| Crystal | Space group | Functional | Energy of formation [eV/atom] |
|---|---|---|---|
| Cs₃(AsF₆)F | P4/mbm | r2SCAN | -2.7 |
| C10H12CdN2O8S2 | P21/c | r2SCAN+rVV10 | -0.5 |
| Zr₂Mn₂Si₂C | C2/m | r2SCAN | -0.7 |
| C₃₈H₃₀N₂O₂ | P1̄ | r2SCAN+rVV10 | 0.0 |
| SrMg(SO₄)₂ | R3̄ | r2SCAN | -2.3 |
| La₅GeTe₄ | I4/m | r2SCAN+rVV10 | -1.7 |
| Ag4AuZn10 | C2/m | r2SCAN | 0.0 |
| C₈H₁₇N₃O₅ | P2₁ | r2SCAN+rVV10 | -0.5 |
| PtZn₅ | C2/m | r2SCAN | -0.3 |
| KZrF₅·H₂O | P2₁/c | r2SCAN | -3.0 |
| Cu₄Sn₇S₁₆ | R3m | r2SCAN | -0.5 |
| C₁₀H₈FNO₂S | P1̄ | r2SCAN+rVV10 | -0.2 |
| RbCeSn₂Br₈ | P1̄ | r2SCAN+U | -1.5 |
| LaNi4Zn | F-43m | r2SCAN | -0.2 |
| Tl₃Cu₂PdF₉ | C2 | r2SCAN+U | -1.8 |
| Zr4Co2In4Sn | P2/m | r2SCAN | -0.4 |
| LiAg5Cl6 | C2/m | r2SCAN | -0.9 |
| DyScSb | P4/nmm | r2SCAN+rVV10 | -1.0 |
| Li₆Eu₅Sn₉ | Cmcm | r2SCAN | -0.6 |
| Cu₅Au₅Zn₂ | C2/m | r2SCAN | -0.1 |
| TlCuSbSe₃ | P2₁/m | r2SCAN+rVV10 | -0.3 |
| CrNi15Cu4 | P4/mmm | r2SCAN | 0.0 |
| Ca₃Pd | Pnma | r2SCAN | -0.4 |
| NaLa₂AgSe₄ | P2/m | r2SCAN+rVV10 | -1.7 |
| Mg₆PtGa | I4/mmm | r2SCAN | -0.3 |
| Cs₆MoP₄ | P6₃mc | r2SCAN+rVV10 | -0.6 |
| TaNbO₂N₂ | C2/m | r2SCAN | -2.0 |
| SrIrGa₂ | Cmcm | r2SCAN | -0.6 |
| C5H5F3N2O3 | P21/c | r2SCAN+rVV10 | -0.9 |
| Ca₂Tl₂N | P3̄m1 | r2SCAN | -0.7 |
| CuAl₂(SeO₃)₄ | P2₁/c | r2SCAN+U+rVV10 | -1.5 |
| BaPd₂Sn₅ | Immm | r2SCAN | -0.4 |